Computed values

With DFT-r2SCAN, we obtain for P-on-Si substitution near the interface of a nitrided SiO2 layer on 4H-SiC(11-20) (d = 2.2 Å into 4H-SiC from interface 1) (remark: one site in one model; one charge is only metastable; the same calculation in HSE06 missed its lab check) a +1/-1 trap level above the valence band edge of 4H-SiC of 2.95 eV.